First-principles data

3C-SiC, Fe atom occupying a Si lattice site, 3C polytype, charge +2, spin 1, about Td symmetry, nucleus: C with 4 Si at 1.88 to 1.90 Å, 4.74 Å from the atom with the most spin, mean of 12 alike | PBEsol on HSE06 geometries (remark: may be spin-contaminated) | isotropic ¹³C hyperfine coupling a 0.75 MHz | axial ¹³C hyperfine coupling b (A∥ = a + 2b) -0.22 MHz | net spin on the atom (in its Voronoi cell) 0.000 electrons
CH2NH2 adsorbed on Al/Cu-terminated θ-CuAl2(101) | rev-vdW-DF2 | shortest bond from adsorbate C to surface Al 2.04 Å | shortest bond from adsorbate N to surface Al 2.09 Å | C-H bond length within the adsorbate 1.10 Å | C-N bond length within the adsorbate 1.50 Å | N-H bond length within the adsorbate 1.03 Å
the reaction CCHCHCHCO* → CHCHCHC* + CO* on Rh(100) | harmonic transition-state theory on RPBE//rev-vdW-DF2 | log10 of the forward rate constant in s⁻¹ (200 °C) 12.3 | log10 of the forward rate constant in s⁻¹ (300 °C) 12.5 | log10 of the forward rate constant in s⁻¹ (400 °C) 12.7 | log10 of the backward rate constant in s⁻¹ (300 °C, per site at unit coverages) 2.8
a single Mn adatom on graphene under 1.5% of biaxial tension | r2SCAN+rVV10 | distance to the nearest C atom (at the easiest hop's saddle) 2.29 Å | height above the clean surface's outermost atom (at the easiest hop's saddle) 2.16 Å | Bader charge (at the easiest hop's saddle) 0.65 e | magnitude of its Hirshfeld spin moment (at the easiest hop's saddle) 5.51 μB
an O vacancy near the interface of nitrided SiO2 on the polar faces of 4H-SiC, 0.6 Å into the amorphous SiO2 from interface 2, the C face, (000-1), of 4H-SiC against nitrided SiO2, total charge 0, reaction: Si-C + H2O → Si-OH + H-C | HISS (remark: one path at one site in one model; an end point may not be fully relaxed; may include a change elsewhere in the stack; the path dips below its start; not checked against measurements) | forward barrier 0.59 eV | reaction energy (final less initial state) -1.62 eV
bare ZnS(110) (zinc-blende phase), etch step *SH + *SH → *S + H2S(g) (H2S forming from SH and a neighbouring SH; once the site has reacted with 2 HCl), surface area of 1.22 nm² per cell | HSE06-D3(BJ)//r2SCAN+rVV10 (remark: not checked against measurements; a higher saddle may lie on the way; a spin crossing wasn't calculated; other bonds change too; the initial surface may have a lower form; the path doesn't form the gaseous product; the saddle covers only a later part of the step; the saddle covers only part of the step) | reverse barrier (from the adsorbed products) 0.95 eV
dicobalt hexacarbonyl tert-butylacetylene (CCTBA) on bare aluminum (111), not dissociated, surface concentration 0.91E14 cm-2 | r2SCAN+rVV10 (remark: at best metastable, as a reacted form is lower in r2SCAN+rVV10; some Bader basins are ill defined) | net Bader charge on the adsorbate -0.14 e
cubic GaAs [F-43m, #216], Be_Ga at the perfect screw dislocation, Burgers vector 1/2⟨110⟩, line along ⟨110⟩, core structure: glide set, reconstructed with a double period, one defect per 16.0 Å of line | r²SCAN | distance from Be to its nearest atom (at the core, charge -1) 2.20 Å | Löwdin charge of Be (at the core, charge -1) 1.34 e | distance of its best site from the core's centre (charge -1) 1.4 Å | excess Voronoi volume of its best site in the clean core (charge -1) 5.5 %
a Ge dangling bond (backed by three Ge) with added SH near the interface of Al2O3 on Ge(001), 0.5 Å into the Ge from interface 2, the lower (001) face of Ge against Al2O3 | r²SCAN (remark: one site in one model; the site was built around H, so may be tight; a lower structure may be missing; not checked against measurements) | binding energy (positive if bound) relative to a free SH radical (charge 0 before and after) 1.94 eV | binding energy (positive if bound) relative to a free SH radical (Fermi level at the VBM of Ge) 1.81 eV | binding energy (positive if bound) relative to a free SH radical (Fermi level at mid-gap of Ge) 1.68 eV | binding energy (positive if bound) relative to a free SH radical (Fermi level at the CBM of Ge) 1.55 eV
cubic V [Im-3m, #229], under uniaxial tension along [111], all other stress components relaxed | r²SCAN (remark: past the first instability in r2SCAN) | true tensile stress (at 27.5% tensile strain) 28.3 GPa | true tensile stress (at 30% tensile strain) 30.4 GPa | true tensile stress (at 32.5% tensile strain) 32.0 GPa | true tensile stress (at 35% tensile strain) 33.3 GPa | true tensile stress (at 37.5% tensile strain) 33.9 GPa | true tensile stress (at 40% tensile strain) 33.9 GPa
a-Ga-Zn-O (cation ratio Ga:Zn = 1:1), Ga atom (bonded to 4 O; 2.63 Å from the defect) at interstitial H (charge -1; as a hydroxyl; nearest metals Zn at 2.5 Å, Ga at 2.5 Å, Zn at 2.5 Å, Ga at 2.6 Å and Ga at 3.0 Å) | r²SCAN (remark: not checked against measurements; a learned potential made the glass; metals trap two of the electrons; includes a lasting rearrangement of the glass; without the cell's charged background, about 0.2 eV higher per unit of positive charge; with the core hole its sign may differ) | initial-state Ga 1s binding-energy shift (relative to its element's mean in the defect-free film) -0.02 eV | initial-state Ga 1s binding-energy shift (relative to the same atom without the defect) 0.26 eV
amorphous InGaZnO4 generated with a cooling rate of 270 K/ps, O atom (neighbours Ga at 1.86 Å (which has 4 O), In at 2.11 Å (3 O), In at 2.22 Å (5 O); 4.03 Å from the defect) at an O vacancy holding one H (charge 0; as H on metal; the missing O was bonded to 2 In and 1 Ga; nearest metals In at 2.0 Å, In at 2.1 Å, Ga at 2.2 Å, Ga at 3.4 Å and In at 3.5 Å) | r²SCAN (remark: a learned potential made the glass; the structure isn't a minimum in HSE06; this form is never the stable one in HSE06) | net s spin on the atom (in its PAW sphere) 0.004 electrons | net p spin on the atom (in its PAW sphere) 0.047 electrons